{"compound": "orthorhombic Ba3Pt2Sn7", "space_group": "Cmmm, #65", "system": "recoil-free γ-ray resonance absorption by tin-119", "method": "r2SCAN", "mean isomer shift against CaSnO3 or SnO2 [mm/s]": 2.25}